Calculated properties

ωB97M-V/SMD//B3LYP-D4 with 12 explicit outer waters predicts that aqueous-phase [B(C<sub>3</sub>H<sub>2</sub>O<sub>4</sub>)(OH)<sub>2</sub>]− (tetrahedral, singlet, ligand bound by 2 carboxyl O; ligand, in any protonation state: malonate) has a total intrinsic atomic orbital charge on the outer waters of -0.22 e.
r2SCAN+rVV10 predicts that a free-standing brookite TiO<sub>2</sub>(100) slab with 5 cation layers (indexing cell: 9.2 × 5.4 × 5.1 Å, adsorbates: none) (remark: not checked against measurements; these methods wrongly put other TiO2 phases below rutile) has an energy relative to the bulk rutile (P42/mnm) phase of 469.1 meV per cation and an energy of the crystal that it was cut from relative to the bulk rutile (P42/mnm) phase of -15.8 meV per cation.
r2SCAN + SOC + Boltzmann transport with a constant mean free path gives LaCuPb (P63/mmc) (r2SCAN structure) (remark: not checked against measurements) a transverse orbital magnetoresistance Δρ/ρ (averaged over three axes, with field times mean free path at 100 T nm) of 1.5 %, a transverse orbital magnetoresistance Δρ/ρ (averaged over three axes, with field times mean free path at 1000 T nm) of 77 %, a longitudinal orbital magnetoresistance Δρ/ρ (averaged over three axes, with field times mean free path at 100 T nm) of 0.32 % and a longitudinal orbital magnetoresistance Δρ/ρ (averaged over three axes, with field times mean free path at 1000 T nm) of 9.0 %.
r2SCAN gives bulk GaAs (F-43m) in which 3.7% of the arsenic sites are occupied by selenium (impurity density 8.1×10²⁰ cm⁻³) (periodic doping, neutral charge state, lattice vectors held at pristine r2SCAN values, -43m symmetry at the dopant) (remark: not checked against measurements) a mean nearest-neighbor distance of Se of 2.555 Å, a displacement of Se from the lattice site of 0.00 Å and a mean nearest-neighbor distance of the replaced atom in the undoped host of 2.454 Å.
PBEsol gives a rhenium-on-zirconium substitution (Re<sub>Zr</sub>) in rock salt ZrN (Fm-3m, No. 225) (remark: not checked against measurements) a change in formation energy at a hydrostatic volume change of -1.5% of -121 meV, a change in formation energy at a hydrostatic volume change of +1.5% of 117 meV, a change in formation energy at -2% biaxial strain in the (001) plane of -280 meV, a change in formation energy at +2% biaxial strain in the (001) plane of 240 meV, a change in formation energy at -1% strain under uniaxial stress along [100] of -56 meV and a change in formation energy at +1% strain under uniaxial stress along [100] of 51 meV.
transition-state theory on optB88-vdW//r2SCAN+rVV10 gives the reaction [C7H5O]* + Ru(EtCp)2 → EtCp* + [C7H5O]Ru(EtCp)* (Ru(EtCp)2 = bis(ethylcyclopentadienyl)ruthenium) at a full inhibitor layer of benzaldehyde (bound by benzaldehyde → C7H5O* + ½ H2; 2.5 per nm²), less one molecule per cell, on pristine Ru(0001) (surface cell area 1.57 nm², p = 10 Pa) (remark: not checked against measurements; the product can fall back, so it assumes a further step that takes 1 s; with estimated vibrations) a log10 of the net rate per site in s⁻¹, ignoring competing reactions (150 °C) of -23.7, a log10 of the net rate per site in s⁻¹, ignoring competing reactions (250 °C) of -21.5 and a log10 of the net rate per site in s⁻¹, ignoring competing reactions (350 °C) of -20.4.
harmonic transition-state theory on optB88-vdW//rev-vdW-DF2 gives Al(C<sub>2</sub>H<sub>5</sub>)<sub>3</sub>* dissociation to Al(C<sub>2</sub>H<sub>5</sub>)<sub>2</sub>* and C<sub>2</sub>H<sub>5</sub>* on Al–Sc-terminated Al<sub>3</sub>Sc(111) with an adlayer of 16.4 Al atoms nm⁻² (supercell area of 1.16 nm²) (remark: the same calculation in rev-vdW-DF2 missed its lab check on clean surfaces' barriers; the surface itself rearranges; an adsorbed state may be short-lived; may be too fast, as any rise to the separated fragments isn't counted) a log10 of the forward rate constant in s⁻¹ (200 °C) of 8.9, a log10 of the forward rate constant in s⁻¹ (300 °C) of 9.6 and a log10 of the forward rate constant in s⁻¹ (400 °C) of 10.1.
harmonic transition-state theory on rev-vdW-DF2 predicts that (CH<sub>3</sub>)<sub>3</sub>CN* + O* → CH<sub>3</sub>C(CH<sub>2</sub>)(CH<sub>3</sub>)N* + OH* on Mo(111) (remark: this method missed its lab check on barriers) has a log10 of the forward rate constant in s⁻¹ (200 °C, per site at unit coverages) of 3.0, a log10 of the forward rate constant in s⁻¹ (300 °C, per site at unit coverages) of 4.6, a log10 of the forward rate constant in s⁻¹ (400 °C, per site at unit coverages) of 5.8 and a log10 of the backward rate constant in s⁻¹ (300 °C, per site at unit coverages) of 8.0.
HSE06 (partly with r2SCAN force constants) + T-matrix and Boltzmann transport gives a boron-on-silicon substitution (B<sub>Si</sub>) in beta-Si<sub>3</sub>N<sub>4</sub> (direction-averaged, q = -1, n<sub>def</sub> = 1e20 cm⁻³, carrier-phonon scattering not included) (remark: the same calculation in r2SCAN missed its lab check on dopants that give free carriers; the defect's scattering is probably a little low; this method makes the pure crystal's conductivity far too high) a lattice thermal conductivity at 300 K (free paths limited by boundaries to 20 nm) of 22.5 W/(m K), a lattice thermal conductivity at 300 K (free paths limited by boundaries to 100 nm) of 55.0 W/(m K) and a lattice thermal conductivity at 300 K (free paths limited by boundaries to 1000 nm) of 115 W/(m K).
r2SCAN+rVV10 + harmonic transition-state theory on rescaled r2SCAN geometries and vibrations predicts that F migration by the interstitial mechanism in Rh (Fm-3m) (under 1 bar each of HF and H2, as if the solution stayed dilute and no compound formed) (remark: not checked against measurements) has a log10 of the permeability in atoms/(m s) (100 °C) of -66.8, a log10 of the permeability in atoms/(m s) (400 °C) of -29.3 and a log10 of the permeability in atoms/(m s) (800 °C) of -11.8.
r2SCAN gives an O atom (bonded to 2 Ga and 1 Zn; 3.21 Å from the defect) at interstitial H (charge -1; as H on metal; nearest metals Ga at 1.6 Å, Zn at 1.8 Å, Ga at 3.0 Å, Zn at 3.2 Å and Ga at 3.3 Å) in a-InGaZnO<sub>4</sub> (low density, 5.24 g/cc) (remark: not checked against measurements; a learned potential made the glass; usually not the lowest form at this charge; without the cell's charged background, about 0.2 eV higher per unit of positive charge; with the core hole its sign may differ) an initial-state O 1s binding-energy shift (relative to its element's mean in the defect-free film) of -0.10 eV and an initial-state O 1s binding-energy shift (relative to the same atom without the defect) of 0.17 eV.
rev-vdW-DF2 predicts that CHCHCHCHCHCHCHC/θ-CuAl<sub>2</sub>(001) (Al-terminated) (remark: this method missed its lab check) has a formation energy (against CH4(g) and H2(g)) of 8.44 eV.
PBE0-D3(BJ) gives the gas-phase reaction Co(acac)(cod) → Co(acac) + cod (acac: acetylacetonato, cod: 1,5-cyclooctadiene) (remark: not checked against measurements; the functionals disagree widely; a ground state's spin is unsure) a bond dissociation enthalpy at 298 K of 208.0 kJ/mol and a reaction entropy at 298 K and 1 bar of 189 J/(mol K).
a collision-limit estimate on ωB97M(2)//PBE0-D3(BJ) gives the gas-phase reaction Ti(NMe2)3(NSi2H6) → Ti(NMe2)3 + NSi2H6 (NSi2H6: disilylamido) (remark: not checked against measurements) a log10 of an upper bound on the high-pressure rate constant in s⁻¹ (200 °C) of -28.7, a log10 of an upper bound on the high-pressure rate constant in s⁻¹ (300 °C) of -20.3 and a log10 of an upper bound on the high-pressure rate constant in s⁻¹ (400 °C) of -14.3.
r2SCAN+rVV10 predicts that tetragonal (P42/nmc) Hf0.5Zr0.5O2 with Fe on 12.5% of the cation sites and compensating vacancies on 3.12% of the O sites (stress-free, one quasi-random Hf14Zr14Fe4O62 cell) (remark: the tetragonal cell is distorted, and is tetragonal only on average) has an effective coordination number of Fe of 4.3, a mean bond length of Fe of 1.940 Å, an effective coordination number of Hf of 6.6, a mean bond length of Hf of 2.126 Å, an effective coordination number of Zr of 6.8 and a mean bond length of Zr of 2.153 Å.
r2SCAN+rVV10 gives H2O adsorbed on bare Ge(111), with adatoms and rest atoms (2×2) (coverage 0.60 per nm², intact) a shortest nonbonded distance from adsorbate O to surface Ge of 2.80 Å and a largest change in O-H bond length on adsorption of 0.012 Å.
r2SCAN-D4//ωB97X-D3(BJ) predicts that the formation of rearranged Zr(SH)⁻ and neutral SH by DEA to gaseous Zr(SH)<sub>2</sub> (remark: not checked against measurements; a ground state's spin is unsure) has a thermochemical threshold energy at 0 K of 1.46 eV.
scalar-relativistic Hartree-Fock predicts that a single gas-phase pair of neutral Tc and Tl atoms (lowest-energy state found, with respect to the isolated atoms) (remark: not checked against measurements) has an interaction energy (0.9 Å apart) of 459.3 eV and an interaction energy (1 Å apart) of 289.3 eV.
r2SCAN+rVV10 gives Zr-substituted perovskite SrTiO<sub>3</sub> (1 Zr on Ti sites per 4 formula units) (stress-free, space group P1, pseudocubic axes a ≤ b ≤ c) (remark: not checked against measurements; the cell is polar, so this may be a frozen ferroelectric's response; its symmetry isn't settled; omits the quantum motion that keeps real SrTiO3 non-polar; includes local shifts around the defects) an ionic polarization from formal charges of 11.4 μC/cm².
PBE0-D3(BJ)//ωB97X-D3(BJ) gives the gas-phase dissociative ionization e⁻ + Rh(acac)(C2H4) → Rh(acac)⁺ + C2H4 + 2 e⁻ (acac: acetylacetonato) (remark: not checked against measurements) a thermochemical threshold energy at 0 K of 8.77 eV.
optB88-vdW//rev-vdW-DF2 predicts that atomic H adsorbed on Ru/Si-terminated RuSi(110) (CsCl structure) (supercell area of 0.97 nm²) (remark: not checked against measurements) has a mean formation energy per adsorbate (1.0 per nm², against H2(g)) of -0.19 eV, a mean formation energy per adsorbate (4.1 per nm², against H2(g)) of -0.25 eV, a mean formation energy per adsorbate (6.2 per nm², against H2(g)) of -0.18 eV, a mean formation energy per adsorbate (8.2 per nm², against H2(g)) of -0.15 eV, a mean formation energy per adsorbate (10.3 per nm², against H2(g)) of -0.15 eV and a mean formation energy per adsorbate (12.3 per nm², against H2(g)) of -0.13 eV.
ωB97X-D3(BJ) gives the gas-phase oxygen transfer CoCp(CO) + N2O → CoOCp(CO) + N2 a transition-state entropy at 298 K and 1 bar (relative to the separated reactants, triplet path, step 1 of 2) of -154.5 J/(mol K) and a zero-point contribution to the transition-state enthalpy (relative to the separated reactants, triplet path, step 1 of 2) of -1.2 kJ/mol.
LDA on r2SCAN+rVV10 geometries predicts that a free-standing α-Ga<sub>2</sub>O<sub>3</sub>(11-20) thin film (corundum, R-3c, 4 cation layers) (indexing cell: 5.0 × 5.0 × 13.4 Å, adsorbates: none) (remark: not checked against measurements) has an energy of the crystal that it was cut from relative to the bulk β (C2/m) phase of -6.1 meV per cation.
r2SCAN molecular dynamics gives the C recoil in SiC (F-43m, No. 216) (primary knock-on atom with 4 bonds to Si, initial velocity along [1 0.08 0.09], 55° from head-on with a bonded neighbor, aimed 0.5 Å wide of the C atom 4.3 Å ahead, 184-atom system at 0 K) a farthest excursion of the struck atom (after a recoil of 11.9 eV) of 1.43 Å, a farthest excursion of the struck atom (after a recoil of 14.3 eV) of 1.98 Å, a farthest excursion of the struck atom (after a recoil of 17.2 eV) of 2.30 Å, a farthest excursion of the struck atom (after a recoil of 20.6 eV) of 2.67 Å, a farthest excursion of the struck atom (after a recoil of 22.6 eV) of 4.94 Å and a farthest excursion of the struck atom (after a recoil of 24.8 eV) of 4.24 Å.
B2GP-PLYP-D3(BJ)//ωB97X-D3(BJ) predicts that the gas-phase dissociative ionization e⁻ + TeH(NMe2) → Te(NMe2)⁺ + H + 2 e⁻ (remark: not checked against measurements) has a thermochemical threshold energy at 0 K of 9.81 eV.
PBE0-D3(BJ) gives the gas-phase reaction Sc(NHMe)3 → ScH(NHMe)2 + HN=CH2 a magnitude of the transition state's imaginary frequency of 261 cm-1, a C-H distance in the transition state (breaking bond) of 2.370 Å, a Sc-N distance in the transition state (breaking bond) of 2.254 Å and a Sc-H distance in the transition state (forming bond) of 1.920 Å.
r2SCAN+rVV10 gives Sr-alloyed rock-salt MgO containing 8 Sr in place of Mg per 16 formula units (single stress-free SQS cell, P1) (remark: not checked against measurements) a share of O in the valence band edge of 0.88, a share of Sr in the valence band edge of 0.11, a share of Sr in the conduction band edge of 0.42, a share of O in the conduction band edge of 0.35 and a share of Mg in the conduction band edge of 0.23.
binary-encounter-Bethe (BEB) theory on Hartree-Fock orbitals with an ωB97M-V threshold predicts that gaseous BF3(OH2) (name: aquatrifluoroboron) (remark: not checked against measurements; its ionization threshold is unsure) has an electron-impact ionization rate coefficient (Maxwellian electrons, kT = 2 eV) of 9.8e-18 m³/s, an electron-impact ionization rate coefficient (Maxwellian electrons, kT = 3 eV) of 1.9e-16 m³/s, an electron-impact ionization rate coefficient (Maxwellian electrons, kT = 5 eV) of 2.5e-15 m³/s and an electron-impact ionization rate coefficient (Maxwellian electrons, kT = 10 eV) of 2.3e-14 m³/s.
PBE0-D3(BJ)/SMD//B3LYP-D4 gives aqueous-phase Ge-O bond scission by HCl in the SiGe oxide model cluster GeF<sub>3</sub>-OSiH<sub>3</sub> (associative route in 1 M pre-associated etchant with 3 extra explicit solvent waters, an alternative to the lowest-lying route located) (remark: this method missed its lab check; rough, as a constrained structure stands in for a saddle) a Gibbs energy barrier at 25 °C (largest rise from the reactants or any minimum reached first) of 36.5 kJ/mol.
PBEsol on HSE06 geometries gives a silicon–vacancy defect pair (Si<sub>Hf</sub>–V<sub>Hf</sub>) in monoclinic HfO<sub>2</sub> (charge -3, spin 1/2, about C1 symmetry, nucleus: Hf with 7 O at 2.04 to 2.27 Å, 4.28 Å from the atom with the most spin) (remark: the isotropic part lacks core polarization) an isotropic ¹⁷⁷Hf hyperfine coupling a of 1.54 MHz and an axial ¹⁷⁷Hf hyperfine coupling b (A∥ = a + 2b) of 0.58 MHz.
ωB97X-D3(BJ) gives gaseous BiS (name: bismuth monosulfide) a Hirshfeld charge on the Bi atom of 0.29 e, a Hirshfeld charge on the S atom of -0.29 e, a Hirshfeld spin population on the Bi atom of 0.77 and a Hirshfeld spin population on the S atom of 0.23.
detailed balance with unit sticking on rev-vdW-DF2 predicts that RuCl2(CO)3 on Al-terminated RuAl(100) (remark: this method missed its lab check on binding energies; some starts fell apart, so it may be short-lived) has a log10 of the desorption rate constant in s⁻¹ (200 °C) of -28.8, a log10 of the desorption rate constant in s⁻¹ (300 °C) of -20.7 and a log10 of the desorption rate constant in s⁻¹ (400 °C) of -15.0.